Compound  Symmetry  System  Theory  Remark  Result
amorphous In-Ga-Zn oxide (In:Ga:Zn = 4:1:1)  -  Ga atom (neighbours O at 1.80, 1.85 and 1.89 Å; H at 1.64 Å; nearest metal In at 3.36 Å; 1.64 Å from the defect) at interstitial H (charge -1; as H on metal; nearest metals Ga at 1.6 Å, In at 2.0 Å, In at 3.1 Å, In at 3.3 Å and In at 3.4 Å)  HSE06 on r2SCAN geometries  such values missed their lab check; a learned potential made the glass; usually not the lowest form at this charge; includes a lasting rearrangement of the glass; the sign means little, as η is near 1  C_Q (e²qQ/h) of ⁷¹Ga 12.6 MHz; EFG tensor asymmetry 0.97
pristine surface of amorphous Al<sub>2</sub>O<sub>3</sub>  -  surface O atom (bonded to 3 Al; 2.8 Å below the adsorbate-free surface's top heavy atom) beside intact adsorbed pyridine, at a coverage of 0.90/nm²  r2SCAN+rVV10  one small patch, and a learned potential made the glass; a bond of the surface opens  distance from O to its nearest bonded Al neighbour 1.77 angstrom; O-Al bond length (max) 1.87 angstrom
gas-phase reaction SiH3Ph → SiH2 + C6H6  -  -  transition-state theory on r2SCAN-D4//PBE0-D3(BJ)  not checked against measurements  log10(k∞/s⁻¹) at 200 °C -15.2; log10(k∞/s⁻¹) at 300 °C -10.1; log10(k∞/s⁻¹) at 400 °C -6.6
4H-carborundum  P6<sub>3</sub>mc, No. 186  P–vacancy defect pair (P<sub>Si</sub>–V<sub>C</sub>), at the h site of Si and the k site of C, spin moment 1 μB in charge state 0 and 0 μB in charge state -1  r2SCAN  such barriers missed their lab check, and real ones can be far lower  classical electron capture barrier at charge 0 from the configuration coordinate diagram 0.00 eV; electron capture barrier from Marcus theory (initial charge state 0) 0.00 eV; ΔE<sub>b</sub> for h⁺ capture (Marcus), initial charge state -1 1.07 eV
β-Si3N4(0001) with 6.0 F and 6.0 NH per nm²  -  reaction Si* + F* + NH3(g) → Si(NH2)* + HF(g) at a top Si atom (originally bonded to 3 N and 1 F), 1.50 nm² cell  rev-vdW-DF2//r2SCAN+rVV10  not checked against measurements  ligand-uptake reaction energy 0.86 eV
In-Zn-O in the amorphous phase (In:Zn at. ratio 1:5)  -  In atom (bonded to 5 O and 1 H; to 6 O without the defect; 2.04 Å from the defect) at an O vacancy holding one H (charge +1; as H on metal; the missing O was bonded to 2 In and 2 Zn; nearest metals Zn at 2.0 Å, In at 2.2 Å, Zn at 2.3 Å, In at 2.4 Å and In at 2.8 Å)  r2SCAN  not checked against measurements; a learned potential made the glass; without the cell's charged background, about 0.2 eV higher per unit of positive charge; with the core hole its sign may differ  initial-state In 1s binding energy relative to the average for indium in the defect-free film 0.19 eV; initial-state In 1s core-level shift (CLS) from the same atom's binding energy in the pristine structure 0.37 eV
aqueous-phase F⁻ attack that cleaves the Si–N bond of the SiN_x model cluster Si(NH<sub>2</sub>)<sub>2</sub>(OH)-NHSiH<sub>3</sub>  -  associative attack at 1 molar etchant, with 2 more water molecules included explicitly  ωB97M-V/SMD//B3LYP-D4  this method missed its lab check; in ωB97M-V/SMD it lies below a neighboring minimum, so is no barrier from that side  free energy of the third transition state (Si-N bond breaking with hydrogen transfer) with respect to the isolated reactants at 25 °C 60.1 kJ mol⁻¹
diamond cubic elemental silicon  -  Si self-interstitial, net magnetization 1 μB (q = +1), 0 μB (q = 0), metastable geometry for q = +1  DD-r2SCAN  one charge is never the lowest (negative U); one vibration describes it poorly; such barriers missed their lab check, and real ones can be far lower  electron capture barrier from Marcus theory (initial charge state +1) 0.08 eV; ΔE<sub>b</sub> for h⁺ capture (Marcus), initial charge state 0 0.00 eV
Al3Zr  I4/mmm  interstitial C next to a vacancy of Al, vacancy on the 4e Al site, in a hole beside the vacant site, D023 structure  r2SCAN  -  ΔV<sub>rel</sub>, 200-site supercell 5.9 Å³; d<sub>min</sub>(defect–Al) 2.02 angstrom; C–vacancy-centre distance 2.03 angstrom; Bader charge of the C defect atom -2.75 e
H/Ge(111) (1 ML, one H on each top Ge)  -  surface Ge atom (bonded to 3 Ge, and to Hf of the adsorbate; 0.3 Å above the adsorbate-free surface's top heavy atom) beside the adsorbed product of the step Ge-H* + Hf(NMe2)4 → Ge-Hf(NMe2)3* + HNMe2, at a coverage of 0.80/nm²  HSE06 ΔSCF on r2SCAN+rVV10 geometries  its lab check passed, but had no case like this; a 3p hole stands in for the 3d one; the product may have lower forms  Ge 3d5/2 BE (vs. E<sub>vac</sub> of the adsorbate-free surface, one-point calibration to experiment) 33.51 eV; E<sub>B</sub>(Ge 3d5/2) − E<sub>B</sub>(substrate Ge 3d5/2) -0.31 eV
zircon-type ZrSiO<sub>4</sub>  -  Na replacing Zr  r2SCAN  -  unpaired electron number in the q = +1 state 0.0; unpaired electron number in the q = -1 state 0.0; unpaired electron number in the q = -2 state 1; unpaired electron number in the q = -3 state 0.0
reaction WO2Cl2(g) + CH3OH(g) → W(s) + CO2(g) + 2 HCl(g) + H2O(g)  -  -  ωB97M-V with measured sublimation enthalpies  this method missed its lab check  reaction enthalpy ΔH at T = 298 K 0.38 eV
gaseous MgH(NiPr2)  -  name: (diisopropylamido)hydridomagnesium  G0W0@ωB97X-D3(BJ)//ωB97X-D3(BJ)  not checked against measurements  binding energy of occupied level 2 counted down from the HOMO, degenerate levels counted once 9.8 eV; binding energy of occupied level 3 counted down from the HOMO, degenerate levels counted once 10.7 eV; binding energy of occupied level 4 counted down from the HOMO, degenerate levels counted once 11.6 eV; binding energy of occupied level 5 counted down from the HOMO, degenerate levels counted once 12.0 eV; binding energy of occupied level 6 counted down from the HOMO, degenerate levels counted once 12.6 eV; binding energy of occupied level 7 counted down from the HOMO, degenerate levels counted once 12.7 eV
interstitial N at the coincidence interface of Si-terminated CoSi2(111) with Si-terminated 3C-SiC(111)  -  most stable interstitial site, one solute atom per 1.10 nm², matched at 9:13 surface cells, rotated by 13.9°, SiC strained by 1.5% and 1.5%  r2SCAN  not checked against measurements; an idealized interface, with no sites tried inside the SiC  segregation energy from its most stable form, which pushes one Co off its site into an interstice, in bulk CoSi2 (negative if bound) -1.97 eV
In-Ga-O in the amorphous phase (In:Ga at. ratio 1:5)  -  O atom (bonded to 2 In and 1 Ga; 2.96 Å from the defect) at an O vacancy holding one H (charge -1; as H on metal; the missing O was bonded to 1 In and 2 Ga; nearest metals Ga at 1.3 Å, Ga at 2.0 Å, In at 2.2 Å, Ga at 3.5 Å and Ga at 3.6 Å)  r2SCAN  not checked against measurements; a learned potential made the glass; metals trap two of the electrons, and in HSE06 such forms are almost never as stable as charge +1; without the cell's charged background, about 0.2 eV higher per unit of positive charge; with the core hole its sign may differ  initial-state O 1s binding energy relative to the average for oxygen in the defect-free film -0.53 eV; initial-state O 1s core-level shift (CLS) from the same atom's binding energy in the pristine structure -0.12 eV
alpha-quartz GeO2  P3121  P on Ge's site next to a vacancy of Ge, charge -1, C1 symmetry, local vibrational mode: the 2nd highest of 6 found about its light atoms, mainly a stretch of O-P  r2SCAN  further local modes may be missing; may lie within the host's longitudinal optical band  modal KE fraction (O neighbour, 1.56 Å from defect P) 0.52; fractional contribution of the defect's phosphorus atom to the kinetic energy of the mode 0.14; mode KE fraction on one nearby O 0.10; modal KE fraction (O neighbour, 1.46 Å from defect P) 0.04
HN(CH<sub>3</sub>)<sub>2</sub>* → N(CH<sub>3</sub>)<sub>2</sub>* + H* on Co/Si-terminated CoSi<sub>2</sub>(110)  -  -  r2SCAN+rVV10//rev-vdW-DF2  the same calculation in rev-vdW-DF2 missed its lab check  E<sub>TS</sub> − E<sub>IS</sub>, with the adsorbed reactant as initial state 1.12 eV; E<sub>a</sub>,app (from the gas-phase reactant) -0.25 eV
a-In–Ga–Zn–O with cation ratio In:Ga:Zn = 2:3:1  -  Ga atom (bonded to 6 O; to 5 O without the defect; 2.48 Å from the defect) at an O vacancy holding two H (charge +2; as one H on metal and a hydroxyl; the missing O was bonded to 2 In and 2 Ga; nearest metals Ga at 1.9 Å, Ga at 2.4 Å, In at 2.5 Å, In at 3.0 Å and In at 3.4 Å)  r2SCAN  not checked against measurements; a learned potential made the glass; without the cell's charged background, about 0.2 eV higher per unit of positive charge; with the core hole its sign may differ  initial-state Ga 1s binding energy relative to the average for gallium in the defect-free film 0.27 eV; initial-state Ga 1s core-level shift (CLS) from the same atom's binding energy in the pristine structure 0.51 eV
Sb<sub>2</sub>Te<sub>3</sub> (diantimony tritelluride)  -  struck Sb lattice atom, Bi2Te3-type, 6 Te nearest neighbours, 140 atoms, 0 K, lattice fixed at r2SCAN+rVV10, PKA launched about 3° off [11-20], 43° away from a bonded neighbour, passing 0.2 Å from the Sb atom lying 4.3 Å ahead, one run with an 7.57 eV PKA  RPBE on r2SCAN geometries  not checked against measurements  excess potential energy ΔE<sub>pot</sub> over the pristine lattice at the trajectory's highest-energy snapshot 5.68 eV
amorphous In-Ga oxide (In:Ga = 1:2)  -  O atom (bonded to 1 In and 2 Ga; 2.63 Å from the defect) (the higher in shift of 2 such) at an O vacancy holding two H (charge 0; as two H on metals; the missing O was bonded to 3 Ga; nearest metals Ga at 1.9 Å, Ga at 2.3 Å, Ga at 2.4 Å, Ga at 2.9 Å and Ga at 3.0 Å)  r2SCAN  not checked against measurements; a learned potential made the glass; with the core hole its sign may differ  initial-state O 1s binding energy relative to the average for oxygen in the defect-free film -0.08 eV; initial-state O 1s core-level shift (CLS) from the same atom's binding energy in the pristine structure -0.16 eV
a-In–Ga–Zn–O with cation ratio In:Ga:Zn = 1:4:1  -  Ga atom (bonded to 5 O at 1.81 to 2.17 Å), quenched structure 4, no defects  r2SCAN with semicore states  such values missed their lab check; a learned potential made the glass  C_Q (e²qQ/h) of ⁷¹Ga 13.1 MHz
a-In–Ga–Zn–O with cation ratio In:Ga:Zn = 1:3:6  -  Ga atom (neighbours O at 1.83, 1.85, 1.87 and 1.97 Å; nearest metal In at 3.00 Å; 5.9 Å from the defect) at an O vacancy holding one H (charge 0; as H on metal; the missing O was bonded to 4 Zn; nearest metals Zn at 1.8 Å, Zn at 2.2 Å, Zn at 2.8 Å, Zn at 2.9 Å and In at 3.4 Å)  LAK on r2SCAN geometries  not checked against measurements; a learned potential made the glass; it may ionize in a larger cell; the isotropic part lacks core polarization; this form is never the stable one in HSE06  Fermi contact term of the ⁶⁹Ga nucleus 68.5 MHz; smallest-magnitude ⁶⁹Ga A-tensor principal value 65.8 MHz; ⁶⁹Ga hyperfine principal value (intermediate in magnitude) 66.1 MHz; largest-magnitude ⁶⁹Ga A-tensor principal component 73.6 MHz
HCOOH* → COOH* + H* on ethylbenzene-precovered Ru(10-15) (1.8 molecules/nm²)  -  1.69 nm² cell, PhEt: ethylbenzene  RPBE//rev-vdW-DF2  the saddle is mainly another motion than the bond's breaking; the top lies below the separated reactants or products  transition-state energy relative to the separately adsorbed products 0.70 eV
WSi2  I4/mmm  Rh migration by the vacancy mechanism, on Si's site, paired with a vacancy of Si  optB86b-vdW on r2SCAN geometries  not checked against measurements; may not be converged with the cell's size  E<sub>b</sub>(solute–vacancy), with E<sub>b</sub> > 0 for attraction 0.25 eV
gaseous BiH2  -  name: bismuth dihydride  binary-encounter-Bethe (BEB) theory on Hartree-Fock orbitals with an ωB97M-V threshold  this method missed its lab check  total electron-impact ionization cross section at the peak 6.25 Å²
In-Ga-O in the amorphous phase (In:Ga at. ratio 3:1)  -  O atom (bonded to 4 In; 3.53 Å from the defect) at an O vacancy holding two H (charge +2; as one H on metal and a hydroxyl; the missing O was bonded to 3 In and 1 Ga; nearest metals Ga at 2.0 Å, In at 2.1 Å, In at 2.2 Å, In at 2.4 Å and In at 3.6 Å)  LAK on r2SCAN geometries  such values missed their lab check; a learned potential made the glass  ¹⁷O NMR quadrupolar coupling parameter C_Q -1.59 MHz
free-standing ZrO<sub>2</sub> slab (parent phase: polar orthorhombic Pca21, orientation: (100), cation layers: 6)  -  polar c axis, 1×2 lateral cell of 51 Å², no passivation, 1 substitutional Sn on Zr in the central layers  LDA on r2SCAN+rVV10 geometries  not checked against measurements; the doped film is only metastable  solution energy (taking up rutile SnO2 and giving off monoclinic ZrO2) 0.293 eV per Sn; absolute change in vacuum-level offset upon doping 0.19 eV
non-crystalline Al<sub>2</sub>SiO<sub>5</sub>  -  one Ne atom  r2SCAN on r2SCAN+rVV10 geometries  not checked against measurements; a learned potential made the glass; in some cells counted from a lower form of the glass  energy barrier for diffusion along the easiest path through the glass (highest point minus lowest-energy site, median of 5 supercells) 1.62 eV
gas-phase Mo(CH<sub>3</sub>)Cl<sub>3</sub>···Al(CH<sub>3</sub>)<sub>3</sub> adduct formed prior to ligand exchange to Mo(CH<sub>3</sub>)<sub>2</sub>Cl<sub>2</sub> and Al(CH<sub>3</sub>)<sub>2</sub>Cl  -  S = 1  ωB97X-D3(BJ)  -  r_Al–Cl (bond formed during the reaction) 2.42 angstrom; Mayer bond index of the Al-Cl bond that the reaction creates 0.36
α-cristobalite SiO2(101) with 4.9 single silanols per nm²  -  C atom (in C12H30HfN3; bonded to 2 H, N and C; one of 6 alike) of the adsorbed product of the step O-H* + Hf(NEt2)4 → O-Hf(NEt2)3* + HNEt2, coverage 0.61 per nm²  HSE06 ΔSCF on r2SCAN+rVV10 geometries  not checked against measurements; the product may have lower forms  core-level C 1s binding-energy shift (relative to C bonded to 2 H, N and C in gaseous Hf(NEt2)4, a mean over 8 such atoms) -0.14 eV
Ga-Zn-O in the amorphous phase (Ga:Zn at. ratio 5:1)  -  Ga atom (bonded to 4 O; 3.36 Å from the defect) at interstitial H (charge -1; as a hydroxyl; nearest metals Ga at 2.2 Å, Zn at 2.5 Å, Ga at 2.5 Å, Ga at 2.7 Å and Ga at 3.1 Å)  r2SCAN  such values missed their lab check; a learned potential made the glass; metals trap two of the electrons; includes a lasting rearrangement of the glass  C_Q (e²qQ/h) of ⁷¹Ga 8.7 MHz; EFG tensor asymmetry 0.18
in-plane Ti diffusion along the coincidence interface between Rh(111) and Si-terminated 3C-SiC(111)  -  domain-matched at 4:3 surface unit cells, 30° twist, SiC carrying strains of 0.7% and 0.7%  RPBE  the same calculation in r2SCAN missed its lab check; an idealized interface  activation enthalpy of diffusion in the [-101] direction, including any defect formation enthalpy 2.97 eV; activation enthalpy of diffusion in the [1-21] direction, including any defect formation enthalpy 2.97 eV; activation energy difference relative to bulk diffusion, along the easiest direction -0.49 eV; lowest grain-boundary diffusion activation energy relative to bulk, including the segregation energy -0.60 eV